First-principles data

GaP (gallium(III) phosphide), (110) face, 9.6 Å slab by PW91 → IP 5.40 eV; vs measured: ionisation energy 5.98 eV (single crystal, (110) face, 1x1 surface)
ZrTiCu2 (Cm) by EAM (force field) (remark: doubtful: it relaxed to a cell whose proportions differ from the given one's by over 8%) → bulk modulus B 110 GPa
trigonal TiMoS₂Te₂ (P3m1), Sn_Ti, on 1 of 4 sublattice sites by PBE+D3(BJ) → substitutional energy 3.21 eV
cubic Laves phase HfMo₂, neutral Vac_Mo, simulation box of 24 atoms by GGA-PBEsol → mean radial shift ⟨Δr⟩ of the defect's first neighbours (negative if inward) -0.126 Å, max. displacement of host atoms 0.130 Å
trigonal PdTe₂ (palladium ditelluride) (P-3m1), (10-10) face, 14.2 Å slab by WC → density of states N(E) averaged over approximately E_F ± 0.2 eV 0.401 states/eV per atom
GeSiO4 (Cmmm), (010) surface, 6.1 Å film by PBE0@PBE → theoretical bandgap energy 5.15 eV
monoclinic AgCuI₂ (P2₁/m) by GGA-PBEsol → theoretical bandgap energy 1.03 eV
(100)-oriented orthorhombic PdNiGe₂ surface (Pmn2₁), 3.6 Å slab by GGA-PBE → γ_surf 0.99 J/m²
LiOH (lithium hydroxide), isolated sheet by revPBE → E_vac − E_CBM 1.15 eV
(001)-oriented orthorhombic MoFe₂B₄ surface (Immm), 18.8 Å slab by r²SCAN (remark: doubtful) → work function 4.37 eV
(010)-oriented orthorhombic ZrTiN₂ surface (Pmmn), 6.6 Å slab by GGA-PBEsol → γ_surf 1.47 J/m²
HfSnC2 (P-4m2) by GLLB-SC → theoretical bandgap energy 1.51 eV
monoclinic InAlGa₂P₄ (Cm) by GGA-PBE → directionally averaged hole effective mass (harmonic mean) 0.269 mₑ, maximum zone-centre vibrational frequency of the computational cell 413.4 cm^-1, mixing enthalpy with respect to Cm InGa₃P₄ and Cm InAl₃P₄ 1.580 meV atom⁻¹
trigonal Mg₃Cd₃Zn₆Se₁₁S (P31m) by PET-MAD-S 1.6 (machine-learned potential) → S-wave velocity of the polycrystalline material 2.100 km/s, Debye temperature from elastic constants 240.2 K
monoclinic Hf₅C₂N₃ (C2/m), B_N (site 2 of 2), on 1 of 9 sublattice sites by GGA-PBE → substitutional energy 2.44 eV
(11-20)-oriented rhombohedral bismuth surface, 13.7 Å slab by WC → work function 3.95 eV; vs measured: Bi (rhombohedral, R-3m): work function 4.34 eV